First-principles data

At the optPBE-vdW level, C4H8I4Sn [No. 114] (P = 1.5 GPa) shows a computed smallest direct gap of 2.880 eV.
According to HSE, Sb4S3 [No. 166] (+2% biaxial strain parallel to (0001)) has a computed band gap of 0.00 eV.
According to MACE-MPA-0 (machine-learned potential), Cd3Mg3SSe5 [No. 8] has a volume of 28.0 Å³/atom.
At the GGA-PBEsol level, AgYS2O8 [No. 12] (in the unit cell of AgInS2O8) shows a median energy of the optical transitions of 10.52 eV.
According to GFN1-xTB (tight binding), Si7C [No. 6] (+1% biaxial strain parallel to (100)) (remark: doubtful: the gap is so narrow that the bands may be crossed or inverted) has a computed smallest direct gap of 0.015 eV.
At the HSE level, GaAl5As4Sb2 [No. 156] (+1.8% shear deformation between [0001] and [1-100]) shows a computed band gap of 0.57 eV.
According to r²SCAN, BaScAgSe3 [No. 11] has a lattice constant a of 8.343 Å, a lattice constant b of 4.154 Å, a lattice constant c of 9.474 Å, a density of 5.587 g/cm³, a mean distance to the nearest neighbour of 2.764 Å and a β of the conventional cell of 107.4 °.
According to r²SCAN, Ge6Se5Te [No. 12] (-0.5% uniaxial deformation along [010]) has an energy relative to the unstrained cell of 0.155 meV/atom and a uniaxial stress, positive in tension of -0.332 GPa.
According to GGA-PBEsol, GaAl4P2As3 [No. 160] has a mean electron effective mass of 0.33 m_e.
According to r2SCAN+D3(BJ), V2S5 [P21/m] (-0.5% uniaxial strain along [010]) has a computed band gap of 0.00 eV.
According to r²SCAN, GdRhP [No. 109] has a formation energy of -1.35 eV/atom.
At the MEAM (force field) level, TiPt [R-3m] shows an energy relative to the Pmma structure of 233.8 meV/atom.
According to sX-LDA, VZrPtS6 [No. 156] has a largest spin moment on one atom of 1.655 μB.
At the GGA-PBEsol level, FeCo5Li2 [No. 139] shows a volume of 10.8 Å³/atom.
At the HSE level, VSn2 [No. 70] shows a computed band gap of 0.00 eV.
According to r²SCAN, CsHN2MoO9 [P21/c] has a shear modulus (Hill average) of 3.53 GPa, a Young's modulus (Hill average) of 9.37 GPa, a Poisson's ratio (Hill average) of 0.328, a longitudinal speed of sound in a polycrystal of 2.155 km/s and a transverse speed of sound in a polycrystal of 1.090 km/s.
At the rev-vdW-DF2 level, MoSeTe [No. 8] (-1.5% biaxial strain parallel to (100)) (remark: doubtful) shows a hole mass (harmonic mean over directions) of 0.892 m_e.
According to r²SCAN, K2Sc2O2TeS [Pmm2] has a formation energy of -2.08 eV/atom.
According to WC, La2NAs [No. 129] has a density of states within about 0.2 eV of the Fermi level of 0.148 states/eV per atom.
At the r²SCAN level, MnBiAsO5 [No. 2] shows a volume of 13.9 Å³/atom.
According to LDA, ilmenite-type ZnGeO3 [R-3] has a mean electron effective mass of 0.24 m_e.
At the LDA level, Mg2PbHg4S7 [No. 160] (remark: doubtful: it includes the strain energy of another functional's geometry) shows a formation energy of -0.75 eV/atom.
According to revTPSS, LiHfRhPb [No. 216] (remark: doubtful) has a mean electron effective mass of 2.15 m_e.
According to HSE06+D3(BJ), Zr2TaS5Te [Cm] (+1% biaxial strain in the (001) plane) has a computed band gap of 0.00 eV.